AMSET without the carriers' screening of phonons (r2SCAN's bands fitted to HSE06's, with spin-orbit coupling) run on monoclinic ordered KTe0.5Se1.5 in P2_1/c finished: fraction of electron scattering due to polar phonons in the pure crystal at 900 K = 93 %, thermoelectric power factor (PF) anisotropy ratio, best/worst axis, with electron doping optimised for the best axis (AMSET, T = 900 K) = 27.2, maximum n-type power factor along the best axis at 900 K (AMSET) = 6.6 μW/(cm K²), electrical conductivity σ calculated with AMSET for 10¹⁹ cm⁻³ electron doping at 900 K = 2 S/cm, μe (n = 10¹⁹ cm⁻³, 900 K, AMSET) = 1 cm²/Vs
AMSET without the carriers' screening of phonons (r2SCAN's bands fitted to HSE06's, with spin-orbit coupling) run on stannite GaZn2CuS4 finished: fraction of electron scattering due to polar phonons in the pure crystal at 900 K = 93 %, thermoelectric power factor (PF) anisotropy ratio, best/worst axis, with electron doping optimised for the best axis (AMSET, T = 900 K) = 1.0, maximum n-type power factor along the best axis at 900 K (AMSET) = 5.4 μW/(cm K²), electrical conductivity σ calculated with AMSET for 10¹⁹ cm⁻³ electron doping at 900 K = 76 S/cm, μe (n = 10¹⁹ cm⁻³, 900 K, AMSET) = 48 cm²/Vs
AMSET without the carriers' screening of phonons (r2SCAN's bands fitted to HSE06's, with spin-orbit coupling) run on orthorhombic perovskite bismuth indate in Pna2_1 finished: fraction of electron scattering due to polar phonons in the pure crystal at 900 K = 93 %, thermoelectric power factor (PF) anisotropy ratio, best/worst axis, with electron doping optimised for the best axis (AMSET, T = 900 K) = 1.9, maximum n-type power factor along the best axis at 900 K (AMSET) = 2.7 μW/(cm K²), electrical conductivity σ calculated with AMSET for 10¹⁹ cm⁻³ electron doping at 900 K = 1 S/cm, μe (n = 10¹⁹ cm⁻³, 900 K, AMSET) = 1 cm²/Vs
AMSET without the carriers' screening of phonons (r2SCAN's bands fitted to HSE06's, with spin-orbit coupling) run on tetragonal ordered Mg0.5Cd0.5Se in P-4m2 finished: fraction of electron scattering due to polar phonons in the pure crystal at 900 K = 96 %, thermoelectric power factor (PF) anisotropy ratio, best/worst axis, with electron doping optimised for the best axis (AMSET, T = 900 K) = 1.1, maximum n-type power factor along the best axis at 900 K (AMSET) = 4.0 μW/(cm K²), electrical conductivity σ calculated with AMSET for 10¹⁹ cm⁻³ electron doping at 900 K = 66 S/cm, μe (n = 10¹⁹ cm⁻³, 900 K, AMSET) = 41 cm²/Vs
AMSET without the carriers' screening of phonons (r2SCAN's bands fitted to HSE06's, with spin-orbit coupling) run on rhombohedral ordered MgTe0.5Se0.5 in R3m finished: fraction of electron scattering due to polar phonons in the pure crystal at 900 K = 96 %, thermoelectric power factor (PF) anisotropy ratio, best/worst axis, with electron doping optimised for the best axis (AMSET, T = 900 K) = 1.0, maximum n-type power factor along the best axis at 900 K (AMSET) = 5.0 μW/(cm K²), electrical conductivity σ calculated with AMSET for 10¹⁹ cm⁻³ electron doping at 900 K = 50 S/cm, μe (n = 10¹⁹ cm⁻³, 900 K, AMSET) = 31 cm²/Vs
AMSET without the carriers' screening of phonons (r2SCAN's bands fitted to HSE06's, with spin-orbit coupling) run on monoclinic Y3LaS6 in P2_1/m finished: fraction of electron scattering due to polar phonons in the pure crystal at 900 K = 97 %, thermoelectric power factor (PF) anisotropy ratio, best/worst axis, with electron doping optimised for the best axis (AMSET, T = 900 K) = 16.2, maximum n-type power factor along the best axis at 900 K (AMSET) = 7.6 μW/(cm K²), electrical conductivity σ calculated with AMSET for 10¹⁹ cm⁻³ electron doping at 900 K = 8 S/cm, μe (n = 10¹⁹ cm⁻³, 900 K, AMSET) = 5 cm²/Vs
AMSET without the carriers' screening of phonons (r2SCAN's bands fitted to HSE06's, with spin-orbit coupling) run on tetragonal Ga2BiSe4 in P4/nnc finished: fraction of electron scattering due to polar phonons in the pure crystal at 900 K = 95 %, thermoelectric power factor (PF) anisotropy ratio, best/worst axis, with electron doping optimised for the best axis (AMSET, T = 900 K) = 1.1, maximum n-type power factor along the best axis at 900 K (AMSET) = 1.1 μW/(cm K²), electrical conductivity σ calculated with AMSET for 10¹⁹ cm⁻³ electron doping at 900 K = 1 S/cm, μe (n = 10¹⁹ cm⁻³, 900 K, AMSET) = 1 cm²/Vs
AMSET without the carriers' screening of phonons (r2SCAN's bands fitted to HSE06's, with spin-orbit coupling) run on Zn2Te3O8 in C2/c finished: fraction of electron scattering due to polar phonons in the pure crystal at 900 K = 97 %, thermoelectric power factor (PF) anisotropy ratio, best/worst axis, with electron doping optimised for the best axis (AMSET, T = 900 K) = 4.6, maximum n-type power factor along the best axis at 900 K (AMSET) = 4.1 μW/(cm K²), electrical conductivity σ calculated with AMSET for 10¹⁹ cm⁻³ electron doping at 900 K = 1 S/cm, μe (n = 10¹⁹ cm⁻³, 900 K, AMSET) = 1 cm²/Vs
AMSET without the carriers' screening of phonons (r2SCAN's bands fitted to HSE06's, with spin-orbit coupling) run on Y6TeO12 in R-3 finished: fraction of electron scattering due to polar phonons in the pure crystal at 900 K = 99 %, thermoelectric power factor (PF) anisotropy ratio, best/worst axis, with electron doping optimised for the best axis (AMSET, T = 900 K) = 1.7, maximum n-type power factor along the best axis at 900 K (AMSET) = 1.4 μW/(cm K²), electrical conductivity σ calculated with AMSET for 10¹⁹ cm⁻³ electron doping at 900 K = 3 S/cm, μe (n = 10¹⁹ cm⁻³, 900 K, AMSET) = 2 cm²/Vs
AMSET without the carriers' screening of phonons (r2SCAN's bands fitted to HSE06's, with spin-orbit coupling) run on MgZnTe2 in I-42d, temperature: 900, bands: hse06, carriers: electrons, doping: 19 finished: fraction of electron scattering due to polar phonons in the pure crystal at 900 K = 93 %, electron POP scattering rate at 900 K (undoped crystal) = 105.0 per ps, electrical conductivity σ calculated with AMSET for 10¹⁹ cm⁻³ electron doping at 900 K = 97 S/cm, AMSET thermopower at n = 10¹⁹ cm⁻³ and T = 900 K = -225 uV/K
AMSET without the carriers' screening of phonons (r2SCAN's bands fitted to HSE06's, with spin-orbit coupling) run on stishovite (silicon(IV) oxide) finished: fraction of electron scattering due to polar phonons in the pure crystal at 900 K = 91 %, thermoelectric power factor (PF) anisotropy ratio, best/worst axis, with electron doping optimised for the best axis (AMSET, T = 900 K) = 1.4, maximum n-type power factor along the best axis at 900 K (AMSET) = 2.5 μW/(cm K²), electrical conductivity σ calculated with AMSET for 10¹⁹ cm⁻³ electron doping at 900 K = 18 S/cm, μe (n = 10¹⁹ cm⁻³, 900 K, AMSET) = 11 cm²/Vs
AMSET without the carriers' screening of phonons (r2SCAN's bands fitted to HSE06's, with spin-orbit coupling) run on chalcopyrite magnesium germanium diphosphide finished: fraction of electron scattering due to polar phonons in the pure crystal at 900 K = 92 %, thermoelectric power factor (PF) anisotropy ratio, best/worst axis, with electron doping optimised for the best axis (AMSET, T = 900 K) = 1.3, maximum n-type power factor along the best axis at 900 K (AMSET) = 41.6 μW/(cm K²), electrical conductivity σ calculated with AMSET for 10¹⁹ cm⁻³ electron doping at 900 K = 69 S/cm, μe (n = 10¹⁹ cm⁻³, 900 K, AMSET) = 43 cm²/Vs
AMSET without the carriers' screening of phonons (r2SCAN's bands fitted to HSE06's, with spin-orbit coupling) run on tetragonal Al2SbSe4 in P4/nnc finished: fraction of electron scattering due to polar phonons in the pure crystal at 900 K = 96 %, thermoelectric power factor (PF) anisotropy ratio, best/worst axis, with electron doping optimised for the best axis (AMSET, T = 900 K) = 1.1, maximum n-type power factor along the best axis at 900 K (AMSET) = 1.5 μW/(cm K²), electrical conductivity σ calculated with AMSET for 10¹⁹ cm⁻³ electron doping at 900 K = 1 S/cm, μe (n = 10¹⁹ cm⁻³, 900 K, AMSET) = 0.0 cm²/Vs
AMSET without the carriers' screening of phonons (r2SCAN's bands fitted to HSE06's, with spin-orbit coupling) run on rhombohedral WIn6O12 in R-3 finished: fraction of electron scattering due to polar phonons in the pure crystal at 900 K = 99 %, thermoelectric power factor (PF) anisotropy ratio, best/worst axis, with electron doping optimised for the best axis (AMSET, T = 900 K) = 1.3, maximum n-type power factor along the best axis at 900 K (AMSET) = 2.1 μW/(cm K²), electrical conductivity σ calculated with AMSET for 10¹⁹ cm⁻³ electron doping at 900 K = 21 S/cm, μe (n = 10¹⁹ cm⁻³, 900 K, AMSET) = 13 cm²/Vs
AMSET without the carriers' screening of phonons (r2SCAN's bands fitted to HSE06's, with spin-orbit coupling) run on tetragonal SnGaAgSe4 in I-4 finished: fraction of electron scattering due to polar phonons in the pure crystal at 900 K = 94 %, thermoelectric power factor (PF) anisotropy ratio, best/worst axis, with electron doping optimised for the best axis (AMSET, T = 900 K) = 1.7, maximum n-type power factor along the best axis at 900 K (AMSET) = 6.3 μW/(cm K²), electrical conductivity σ calculated with AMSET for 10¹⁹ cm⁻³ electron doping at 900 K = 88 S/cm, μe (n = 10¹⁹ cm⁻³, 900 K, AMSET) = 55 cm²/Vs
AMSET without the carriers' screening of phonons (r2SCAN's bands fitted to HSE06's, with spin-orbit coupling) run on monoclinic MoLu2O6 in C2/c finished: fraction of electron scattering due to polar phonons in the pure crystal at 900 K = 92 %, thermoelectric power factor (PF) anisotropy ratio, best/worst axis, with electron doping optimised for the best axis (AMSET, T = 900 K) = 10.5, maximum n-type power factor along the best axis at 900 K (AMSET) = 0.7 μW/(cm K²), electrical conductivity σ calculated with AMSET for 10¹⁹ cm⁻³ electron doping at 900 K = 0.00 S/cm, μe (n = 10¹⁹ cm⁻³, 900 K, AMSET) = 0.0 cm²/Vs
AMSET without the carriers' screening of phonons (r2SCAN's bands fitted to HSE06's, with spin-orbit coupling) run on tetragonal ordered ZnTe0.5Se0.5 in P-4m2 finished: fraction of electron scattering due to polar phonons in the pure crystal at 900 K = 96 %, thermoelectric power factor (PF) anisotropy ratio, best/worst axis, with electron doping optimised for the best axis (AMSET, T = 900 K) = 1.0, maximum n-type power factor along the best axis at 900 K (AMSET) = 5.9 μW/(cm K²), electrical conductivity σ calculated with AMSET for 10¹⁹ cm⁻³ electron doping at 900 K = 126 S/cm, μe (n = 10¹⁹ cm⁻³, 900 K, AMSET) = 79 cm²/Vs
AMSET without the carriers' screening of phonons (r2SCAN's bands fitted to HSE06's, with spin-orbit coupling) run on tetragonal SnInAgSe4 in I-4 finished: fraction of electron scattering due to polar phonons in the pure crystal at 900 K = 95 %, thermoelectric power factor (PF) anisotropy ratio, best/worst axis, with electron doping optimised for the best axis (AMSET, T = 900 K) = 1.4, maximum n-type power factor along the best axis at 900 K (AMSET) = 6.2 μW/(cm K²), electrical conductivity σ calculated with AMSET for 10¹⁹ cm⁻³ electron doping at 900 K = 111 S/cm, μe (n = 10¹⁹ cm⁻³, 900 K, AMSET) = 69 cm²/Vs
AMSET without the carriers' screening of phonons (r2SCAN's bands fitted to HSE06's, with spin-orbit coupling) run on Ruddlesden-Popper barium orthoplumbate in I4/mmm finished: fraction of electron scattering due to polar phonons in the pure crystal at 900 K = 99 %, thermoelectric power factor (PF) anisotropy ratio, best/worst axis, with electron doping optimised for the best axis (AMSET, T = 900 K) = 12.0, maximum n-type power factor along the best axis at 900 K (AMSET) = 3.0 μW/(cm K²), electrical conductivity σ calculated with AMSET for 10¹⁹ cm⁻³ electron doping at 900 K = 9 S/cm, μe (n = 10¹⁹ cm⁻³, 900 K, AMSET) = 6 cm²/Vs
AMSET without the carriers' screening of phonons (r2SCAN's bands fitted to HSE06's, with spin-orbit coupling) run on rhombohedral MoLa6O12 in R-3 finished: fraction of electron scattering due to polar phonons in the pure crystal at 900 K = 45 %, thermoelectric power factor (PF) anisotropy ratio, best/worst axis, with electron doping optimised for the best axis (AMSET, T = 900 K) = 1.4, maximum n-type power factor along the best axis at 900 K (AMSET) = 0.3 μW/(cm K²), electrical conductivity σ calculated with AMSET for 10¹⁹ cm⁻³ electron doping at 900 K = 0.00 S/cm, μe (n = 10¹⁹ cm⁻³, 900 K, AMSET) = 0.0 cm²/Vs
AMSET without the carriers' screening of phonons (r2SCAN's bands fitted to HSE06's, with spin-orbit coupling) run on tetragonal Al2GeTe in I-42d finished: fraction of electron scattering due to polar phonons in the pure crystal at 900 K = 86 %, thermoelectric power factor (PF) anisotropy ratio, best/worst axis, with electron doping optimised for the best axis (AMSET, T = 900 K) = 1.7, maximum n-type power factor along the best axis at 900 K (AMSET) = 57.2 μW/(cm K²), electrical conductivity σ calculated with AMSET for 10¹⁹ cm⁻³ electron doping at 900 K = 63 S/cm, μe (n = 10¹⁹ cm⁻³, 900 K, AMSET) = 39 cm²/Vs
AMSET without the carriers' screening of phonons (r2SCAN's bands fitted to HSE06's, with spin-orbit coupling) run on MgGeAs2 in I-42d, temperature: 900, bands: hse06, carriers: electrons, doping: 19 finished: fraction of electron scattering due to polar phonons in the pure crystal at 900 K = 85 %, electron POP scattering rate at 900 K (undoped crystal) = 42.0 per ps, electrical conductivity σ calculated with AMSET for 10¹⁹ cm⁻³ electron doping at 900 K = 145 S/cm, AMSET thermopower at n = 10¹⁹ cm⁻³ and T = 900 K = -308 uV/K
AMSET without the carriers' screening of phonons (r2SCAN's bands fitted to HSE06's, with spin-orbit coupling) run on tetragonal ordered BeSn0.5Ge0.5P2 in I-4 finished: fraction of electron scattering due to polar phonons in the pure crystal at 900 K = 90 %, thermoelectric power factor (PF) anisotropy ratio, best/worst axis, with electron doping optimised for the best axis (AMSET, T = 900 K) = 1.3, maximum n-type power factor along the best axis at 900 K (AMSET) = 73.3 μW/(cm K²), electrical conductivity σ calculated with AMSET for 10¹⁹ cm⁻³ electron doping at 900 K = 66 S/cm, μe (n = 10¹⁹ cm⁻³, 900 K, AMSET) = 41 cm²/Vs
AMSET without the carriers' screening of phonons (r2SCAN's bands fitted to HSE06's, with spin-orbit coupling) run on trigonal ordered Mg0.8Cd0.2Se in P3m1 finished: fraction of electron scattering due to polar phonons in the pure crystal at 900 K = 94 %, thermoelectric power factor (PF) anisotropy ratio, best/worst axis, with electron doping optimised for the best axis (AMSET, T = 900 K) = 68.5, maximum n-type power factor along the best axis at 900 K (AMSET) = 2.9 μW/(cm K²), electrical conductivity σ calculated with AMSET for 10¹⁹ cm⁻³ electron doping at 900 K = 32 S/cm, μe (n = 10¹⁹ cm⁻³, 900 K, AMSET) = 20 cm²/Vs
AMSET without the carriers' screening of phonons (r2SCAN's bands fitted to HSE06's, with spin-orbit coupling) run on rhombohedral MoBi6O12 in R-3 finished: fraction of electron scattering due to polar phonons in the pure crystal at 900 K = 99 %, thermoelectric power factor (PF) anisotropy ratio, best/worst axis, with electron doping optimised for the best axis (AMSET, T = 900 K) = 2.5, maximum n-type power factor along the best axis at 900 K (AMSET) = 4.2 μW/(cm K²), electrical conductivity σ calculated with AMSET for 10¹⁹ cm⁻³ electron doping at 900 K = 2 S/cm, μe (n = 10¹⁹ cm⁻³, 900 K, AMSET) = 1 cm²/Vs
AMSET without the carriers' screening of phonons (r2SCAN's bands fitted to HSE06's, with spin-orbit coupling) run on tetragonal lanthanum orthovanadate in I4_1/amd finished: fraction of electron scattering due to polar phonons in the pure crystal at 900 K = 100 %, thermoelectric power factor (PF) anisotropy ratio, best/worst axis, with electron doping optimised for the best axis (AMSET, T = 900 K) = 1.2, maximum n-type power factor along the best axis at 900 K (AMSET) = 2.2 μW/(cm K²), electrical conductivity σ calculated with AMSET for 10¹⁹ cm⁻³ electron doping at 900 K = 2 S/cm, μe (n = 10¹⁹ cm⁻³, 900 K, AMSET) = 2 cm²/Vs
AMSET without the carriers' screening of phonons (r2SCAN's bands fitted to HSE06's, with spin-orbit coupling) run on monoclinic ordered Cd0.5Zn0.5Se0.25S0.75 in C2 finished: fraction of electron scattering due to polar phonons in the pure crystal at 900 K = 95 %, thermoelectric power factor (PF) anisotropy ratio, best/worst axis, with electron doping optimised for the best axis (AMSET, T = 900 K) = 1.0, maximum n-type power factor along the best axis at 900 K (AMSET) = 4.5 μW/(cm K²), electrical conductivity σ calculated with AMSET for 10¹⁹ cm⁻³ electron doping at 900 K = 74 S/cm, μe (n = 10¹⁹ cm⁻³, 900 K, AMSET) = 46 cm²/Vs
AMSET without the carriers' screening of phonons (r2SCAN's bands fitted to HSE06's, with spin-orbit coupling) run on Cs2P2S6 in Immm finished: fraction of electron scattering due to polar phonons in the pure crystal at 900 K = 94 %, thermoelectric power factor (PF) anisotropy ratio, best/worst axis, with electron doping optimised for the best axis (AMSET, T = 900 K) = 4.5, maximum n-type power factor along the best axis at 900 K (AMSET) = 3.0 μW/(cm K²), electrical conductivity σ calculated with AMSET for 10¹⁹ cm⁻³ electron doping at 900 K = 1 S/cm, μe (n = 10¹⁹ cm⁻³, 900 K, AMSET) = 1 cm²/Vs
AMSET without the carriers' screening of phonons (r2SCAN's bands fitted to HSE06's, with spin-orbit coupling) run on tetragonal InNaS2 in I-42d finished: fraction of electron scattering due to polar phonons in the pure crystal at 900 K = 86 %, thermoelectric power factor (PF) anisotropy ratio, best/worst axis, with electron doping optimised for the best axis (AMSET, T = 900 K) = 1.1, maximum n-type power factor along the best axis at 900 K (AMSET) = 2.8 μW/(cm K²), electrical conductivity σ calculated with AMSET for 10¹⁹ cm⁻³ electron doping at 900 K = 22 S/cm, μe (n = 10¹⁹ cm⁻³, 900 K, AMSET) = 14 cm²/Vs
AMSET without the carriers' screening of phonons (r2SCAN's bands fitted to HSE06's, with spin-orbit coupling) run on monoclinic WAlO4 in C2/m finished: fraction of electron scattering due to polar phonons in the pure crystal at 900 K = 96 %, thermoelectric power factor (PF) anisotropy ratio, best/worst axis, with electron doping optimised for the best axis (AMSET, T = 900 K) = 2.7, maximum n-type power factor along the best axis at 900 K (AMSET) = 4.4 μW/(cm K²), electrical conductivity σ calculated with AMSET for 10¹⁹ cm⁻³ electron doping at 900 K = 1 S/cm, μe (n = 10¹⁹ cm⁻³, 900 K, AMSET) = 1 cm²/Vs
AMSET without the carriers' screening of phonons (r2SCAN's bands fitted to HSE06's, with spin-orbit coupling) run on rhombohedral Zn4KP3 in R-3m finished: fraction of electron scattering due to polar phonons in the pure crystal at 900 K = 82 %, thermoelectric power factor (PF) anisotropy ratio, best/worst axis, with electron doping optimised for the best axis (AMSET, T = 900 K) = 27.1, maximum n-type power factor along the best axis at 900 K (AMSET) = 39.8 μW/(cm K²), electrical conductivity σ calculated with AMSET for 10¹⁹ cm⁻³ electron doping at 900 K = 20 S/cm, μe (n = 10¹⁹ cm⁻³, 900 K, AMSET) = 13 cm²/Vs
AMSET without the carriers' screening of phonons (r2SCAN's bands fitted to HSE06's, with spin-orbit coupling) run on tetragonal ordered Mg0.5Zn0.5Se in P-4m2 finished: fraction of electron scattering due to polar phonons in the pure crystal at 900 K = 96 %, thermoelectric power factor (PF) anisotropy ratio, best/worst axis, with electron doping optimised for the best axis (AMSET, T = 900 K) = 1.0, maximum n-type power factor along the best axis at 900 K (AMSET) = 4.3 μW/(cm K²), electrical conductivity σ calculated with AMSET for 10¹⁹ cm⁻³ electron doping at 900 K = 73 S/cm, μe (n = 10¹⁹ cm⁻³, 900 K, AMSET) = 45 cm²/Vs